Computed values

rhombohedral LaAlO3 (space group R-3c), H on O's site by r²SCAN with HSE06 band edges (remark: a further charge may be stable; this method missed its lab check) => highest stable charge 1 e, lowest stable charge 0.00 e
the gas-phase ion-pair formation e⁻ + Zr(MeCp) → Zr⁺ + MeCp⁻ + e⁻ by ωB97M-V//ωB97X-D3(BJ) (remark: not checked against measurements; a ground state's spin is unsure; an atom's spin-orbit lowering may be too small) => thermochemical threshold energy at 0 K 8.84 eV
a free-standing (-111) film of 6 cation layers cut from monoclinic (P21/c) ZrO2, bare, doped with 1 Si for Zr per 44 Å² cell, dopants in the outermost cation layer by r²SCAN+rVV10 (remark: this method missed its lab check) => segregation energy from the film's middle (negative if favorable) -1.146 eV per Si
decomposition of surface-bound MoF2 to surface-bound MoF and F on Mo(110) with 10.7 coadsorbed C atoms per nm², in-plane cell area 1.12 nm² by harmonic transition-state theory on optB88-vdW//rev-vdW-DF2 (remark: the same calculation in rev-vdW-DF2 missed its lab check on clean surfaces' barriers; the surface itself rearranges; the layer rearranges into a higher form than its reference, and a lower one may exist; the layer has a lower arrangement that the search missed; may include a further rebuilding of the surface; the saddle is mainly another motion than the bond's breaking) => log10 of the forward rate constant in s⁻¹ (200 °C) 7.1, log10 of the forward rate constant in s⁻¹ (300 °C) 8.1, log10 of the forward rate constant in s⁻¹ (400 °C) 8.8
chd adsorbed on N/Ti-terminated TiN(100), chd: 1,3-cyclohexadiene by detailed balance with unit sticking on r²SCAN+rVV10//rev-vdW-DF2 (remark: the same calculation in rev-vdW-DF2 missed its lab check on binding energies) => log10 of the desorption rate constant in s⁻¹ (200 °C) 6.9, log10 of the desorption rate constant in s⁻¹ (300 °C) 8.6, log10 of the desorption rate constant in s⁻¹ (400 °C) 9.7
hydroxylated (001) surface of monoclinic ZrO2, bearing 7.5 bridging OH groups per square nanometre, reaction O-H* + AlMe2(OiPr) → O-AlMe(OiPr)* + CH4 (first ligand exchange), A = 1.07 nm² per surface cell by transition-state theory on rev-vdW-DF2//r²SCAN+rVV10 (remark: r2SCAN+rVV10 missed its lab check on barriers) => log10 of the rate constant of crossing the barrier in s⁻¹ (from the adsorbed state, 100 °C) 5.1, log10 of the rate constant of crossing the barrier in s⁻¹ (from the adsorbed state, 200 °C) 6.7, log10 of the rate constant of crossing the barrier in s⁻¹ (from the adsorbed state, 300 °C) 7.8, log10 of the rate constant of crossing the barrier in s⁻¹ (from the adsorbed state, 400 °C) 8.5
VN (space group P-6m2), Ru on V's site by PBEsol on r²SCAN geometries (remark: not checked against measurements) => solution energy (against bulk Ru and bulk V) 3.45 eV
yttrium-doped wurtzite GaN (16.7% of cation sites), (0001) film, biaxial strain ε = 0%, one quasi-random cation arrangement in a Ga40Y8N48 cell by r²SCAN+rVV10 (remark: not checked against measurements) => lattice constant a 3.284 Å, lattice constant c 5.246 Å
W substituting for Rh at the Σ5 (310)[001] symmetric tilt grain boundary in RhAl with the CsCl structure, 1 solute atom per 0.84 nm² by DFT (PBEsol) (remark: not checked against measurements) => Rice-Wang change in the work of separation per solute atom (negative if embrittling) (solute at its most stable site on either fracture surface) 0.79 eV
zinc blende InP, indium-site scandium by HSE06 hybrid DFT => only stable charge 0.00 e
the aqueous cleavage of the Si-O bond of SiF-O at a corner of the cage Si4O6, whose other corners bear H (a cluster model of SiO2) by H3PO4, 3 further explicit waters, etchant at 1 mol/L, associative path by r²SCAN-D4/SMD//B3LYP-D4 (remark: this method missed its lab check) => Gibbs energy of the reactant complex relative to the separated reactants (25 °C) 27.0 kJ/mol, Gibbs energy of the first transition state relative to the separated reactants (Si-O forms, 25 °C) 32.5 kJ/mol, Gibbs energy of the first intermediate relative to the separated reactants (adduct, 25 °C) 17.5 kJ/mol, Gibbs energy of the second transition state relative to the separated reactants (Si-O forms, 25 °C) 27.7 kJ/mol, Gibbs energy of the second intermediate relative to the separated reactants (adduct, 25 °C) 5.1 kJ/mol, Gibbs energy of the third intermediate relative to the separated reactants (adduct, 25 °C) 15.4 kJ/mol
amorphous SiO2 with an OH coverage of 4.1 nm⁻², etch step (*O)3SiF + HF(g) → (*O)2SiF2 + *OH (HF breaking the Si-O back bond), starting geometry around one Si atom: Si-F bond of 1.58 Å, Si-O bonds of 1.60, 1.61 and 1.63 Å, in a cell of 1.45 nm² by ωB97M-V//r²SCAN+rVV10 with a CCSD(T) cluster correction (remark: r2SCAN+rVV10 missed its lab check on barriers; one patch of a glass that a learned potential made; one site of one small amorphous model; the reference surface relaxed to a lower form; the surface is metastable, as it has a lower form) => activation barrier (from the adsorbed state) 1.43 eV, transition-state energy (relative to the separated reactants) 1.00 eV, reverse barrier 2.32 eV
SiH3N(CH3)2 on Si-terminated TiSi(210) (b < c < a setting) by optB88-vdW//rev-vdW-DF2 (remark: the same calculation in rev-vdW-DF2 missed its lab check) => adsorption energy (negative if bound) -1.60 eV, formation energy (against CH4(g), NH3(g), SiH4(g) and H2(g)) -0.02 eV
splitting of adsorbed CH into carbon and hydrogen adatoms on the (111) surface of iridium precovered with 7.8 CH per square nanometer, in-plane cell area 1.03 nm² by RPBE//rev-vdW-DF2 => activation barrier from the adsorbed reactant 1.37 eV, reverse activation barrier from the separately adsorbed products 0.40 eV, energy of the transition state less that on the clean surface, both relative to the gas 0.90 eV
wurtzite AlN co-doped with Zn (8.33% of cation sites) and Zr (8.33% of cation sites), (0001) film, biaxial strain ε = -2%, one quasi-random cation arrangement in an Al40Zn4Zr4N48 cell by DFT-LDA (remark: not checked against measurements) => lattice constant a 3.084 Å, lattice constant c 5.049 Å
bare Mo(110) surface relative to amorphous SiO2 with 4.1 OH nm⁻², initial uptake of MoCl5 after the inhibitor benzotriazole (100 Pa; a layer with a one-molecule gap in each cell wherever it stays), 10 Pa precursor partial pressure by transition-state theory on rev-vdW-DF2//r²SCAN+rVV10 (no better than guessing on published processes) (remark: this method missed its lab check on sticking probabilities; first steps on ideal surfaces, not a film's selectivity; one patch of a glass that a learned potential made; the slab has a lower form; this approach missed its lab check on selectivity; uptake on Mo(110) may be too high; uptake on SiO2 may be too low) => log10 of the uptake rate on Mo(110) over that on SiO2 (250 °C) 3.8, log10 of the uptake rate on Mo(110) over that on SiO2 (400 °C) 4.0
polar tetragonal (P4mm) BaTiO3(001) slab between the (001) faces of two short-circuited silver electrodes, 16 cation planes thick, ending in TiO2 below and BaO above, fcc Ag strained to fit the film, abrupt single-domain model, polarized toward the top interface by PBEsol on r²SCAN+rVV10 geometries (remark: the same calculation in HSE06 missed its lab check; carriers spilled into the film in r2SCAN+rVV10, so barriers and fields reflect a pinned band edge, not the interface) => electron barrier (interface that the polarization points away from) -0.11 eV, electron barrier (interface that the polarization points toward) -0.11 eV, hole barrier (interface that the polarization points away from) 1.94 eV, hole barrier (interface that the polarization points toward) 1.93 eV
otherwise H-saturated Si(110) surface, loss peak (mostly the Si-H stretch of SiH bonded to three Si) in the infrared difference spectrum (after less before, reacting groups only, field normal to the surface, 20 cm-1 line width) of the step Si2H5* → SiH* + SiH4(g) (at two bonded surface atoms (Si-Si2H5 and Si-H)), in-plane cell area of 1.3 nm² by r²SCAN+rVV10 (remark: the product may have lower forms) => harmonic wavenumber 2154 cm-1
Al1 C1 Ta2 (space group P63/mmc), neutral aluminum monovacancy by RPBE on r²SCAN geometries (remark: not checked against measurements) => formation energy (against bulk Al) 2.71 eV
ScF3(100) at its fivefold site, ligand transfer F* + SiCl2(CH3)2 → Cl* + SiFCl(CH3)2, which hands Cl to a top Sc atom (originally bonded to 5 F), 1.62 nm² cell by ωB97M-V//r²SCAN+rVV10 (remark: r2SCAN+rVV10 missed its lab check on barriers) => activation barrier (from the adsorbed state) 0.57 eV, transition-state energy (relative to the separated reactants) -0.41 eV, reverse barrier (from the adsorbed products) 0.72 eV, overall barrier (largest rise from any state to a later one, desorption included) 0.67 eV
amorphous HfO2 with 6.7 OH/nm², reaction CH3O3S* + H2O → MeSO3H + OH* at a full inhibitor layer of methanesulfonic acid (bound by MeSO3H + OH* → CH3SO3* + H2O; 4.2 per nm²), 1.19 nm² supercell, gas pressure 10 Pa by transition-state theory on optB88-vdW//r²SCAN+rVV10 (remark: r2SCAN+rVV10 missed its lab check on layers' densities and losses; a higher saddle may lie on the way; an upper limit; one patch of a glass that a learned potential made) => Arrhenius activation energy of the reaction from the adsorbed state (250 °C) 2.41 eV, log10 of the rate constant of the reaction from the adsorbed state in s⁻¹ (250 °C) -10.0, log10 of the reaction probability per collision (250 °C) -19.0
pair of neutral Co and Ir atoms in vacuum, energetically lowest electronic state obtained by scalar-relativistic r²SCAN => highest occupied orbital energy (1.4 Å apart) -4.25 eV, highest occupied orbital energy (1.5 Å apart) -4.49 eV, highest occupied orbital energy (1.6 Å apart) -4.53 eV, highest occupied orbital energy (1.8 Å apart) -4.12 eV, highest occupied orbital energy (2 Å apart) -4.64 eV
gas-phase dissociative ionization e⁻ + TeCl(OiPr) → TeCl⁺ + OiPr + 2 e⁻ by PBE0-D3(BJ)//ωB97X-D3(BJ) (remark: not checked against measurements) => thermochemical threshold energy at 0 K 11.02 eV
ZrO2:Gd (12.5 cat%) in the monoclinic P21/c phase with compensating V_O on 3.12% of sites, zero stress, one Zr28Gd4O62 special quasirandom structure (SQS) by HSE06 on r²SCAN+rVV10 geometries (remark: not checked against measurements; 4f levels left out) => theoretical band gap (counting any defect levels) 5.09 eV
SiGe (F-43m) with Sb replacing 1.56% of the Ge atoms (3.7×10²⁰ cm⁻³), ordered alloy, neutral dopants in a periodic supercell, undoped r2SCAN lattice parameters, without SOC by r2SCAN meta-GGA (remark: not checked against measurements) => band velocity relative to the undoped band's (corrected for the array's band folding, at the Fermi surface) 1, spectral weight kept by the unfolded band (at the Fermi surface) 97 %, share of the band on Sb (at the Fermi surface) 3.2 %, share of the band on the replaced atom before doping (at the Fermi surface) 0.8 %
single Ag atom on freestanding 1T-PtS2 monolayer with one S vacancy in the top S layer, relaxed adsorption geometry, approach from above by r²SCAN+rVV10 (remark: this method missed its lab check) => height above the sheet's mid-plane 1.72 Å
the aqueous equilibrium [Zn(SO4)(H2O)5] ⇌ [Zn(SO4)(OH)(H2O)4]⁻ + H⁺, ligand, in any protonation state: sulfate by ωB97M-V/C-PCM//B3LYP-D4 with no outer waters and a literature proton hydration energy (remark: the same calculation in ωB97M-V/SMD missed its lab check) => pKa at 25 °C 10.5
cleavage of the IrCl–OH bond in gas-phase IrCl(OH) by PBE0-D3(BJ)//ωB97X-D3(BJ) (remark: not checked against measurements) => bond dissociation energy at 0 K 3.80 eV
adlayer of dmap on Ni/Si-terminated NiSi(111), 1.54 nm² cell, dmap: 1-dimethylamino-2-propoxide by optB88-vdW//rev-vdW-DF2 (remark: not checked against measurements; the surface itself rearranges; a forced packing, past saturation) => mean formation energy per adsorbate (5.2 per nm², against CH4(g), H2O(g), NH3(g) and H2(g)) 4.42 eV
tetragonal (P42/nmc) ZrO2 with Sn on 3.12% of the cation sites, stress-free, one quasi-random Zr31SnO64 cell by HSE06 on r²SCAN+rVV10 geometries (remark: not checked against measurements) => highest filled level relative to the polar Pca21 phase's (aligned at the anions) -0.20 eV, lowest empty level relative to the polar Pca21 phase's (aligned at the anions) 0.23 eV
pair of neutral Sn and Pt atoms in vacuum, most stable electronic state found within the spin-unrestricted approach by scalar-relativistic r²SCAN => net number of unpaired spins (1.6 Å apart) 0.00, net number of unpaired spins (1.8 Å apart) 0.00, net number of unpaired spins (2 Å apart) 0.00, net number of unpaired spins (2.2 Å apart) 0.00
(11-21)-oriented Si2 Ta1 surface (space group P6422), outer planes as cut: TaSi2/Si/TaSi/Si at depths of 0.0/0.3/0.4/1.8 Å by RPBE//rev-vdW-DF2 (remark: not checked against measurements) => surface energy 2.38 J/m²